formula  space group  case  method  remark  aluminum-27 A-tensor principal value closest to zero [MHz]  aluminum-27 A-tensor principal value ranked second by magnitude [MHz]  principal ²⁷Al hyperfine coupling of largest magnitude [MHz]
α-Al<sub>2</sub>O<sub>3</sub>  -  N<sub>O</sub>–N<sub>O</sub>, charge +2, spin 1, about C1 symmetry, nucleus: Al with 4 O at 1.74 to 2.08 Å and 2 N at 1.94 to 2.08 Å, 1.94 Å from the atom with the most spin  HSE06  the isotropic part lacks core polarization  -0.89  -8.42  -10.2
wurtzite AlN  -  N<sub>i</sub> defect, charge +1, spin 1, about Cs symmetry, nucleus: Al with 4 N at 1.84 to 1.89 Å, 1.89 Å from the atom with the most spin, mean of 2 alike  HSE06  the isotropic part lacks core polarization  16.7  17.2  30.2
sinoite (N<sub>2</sub>OSi<sub>2</sub>)  -  Al<sub>Si</sub> defect, charge 0, spin 1/2, about C1 symmetry, nucleus: Al with 1 O at 1.69 Å and 3 N at 1.80 to 1.93 Å, part of the defect, 1.93 Å from the atom with the most spin  HSE06  the isotropic part lacks core polarization  -19.2  -20.8  -21.4
monoclinic HfO<sub>2</sub>  P2<sub>1</sub>/c  Vac<sub>O</sub>–Al<sub>Hf</sub>, charge +2, spin 1/2, on the O site with 3 Hf at a mean 2.08 Å, about C1 symmetry, nucleus: Al with 5 O at 1.85 to 1.91 Å, part of the defect, 1.86 Å from the atom with the most spin  HSE06  the isotropic part lacks core polarization  -26.2  -29.6  -30.3
diamond cubic Si  Fd-3m  Al on Si's site next to N on Si's site, charge -1, spin 1/2, about Cs symmetry, nucleus: Al with 1 N at 1.95 Å and 3 Si at 2.45 to 2.50 Å, part of the defect, 3.67 Å from the atom with the most spin  HSE06  the isotropic part lacks core polarization  -4.15  -5.48  -6.18
α-quartz SiO2  P3221  Al on Si's site next to interstitial Cu, charge -1, spin 1/2, about C2 symmetry, nucleus: Al with 4 O at 1.69 to 1.75 Å, part of the defect, 2.7 Å from the atom with the most spin  HSE06  this charge is never the stable one; the isotropic part lacks core polarization  2.76  2.92  3.58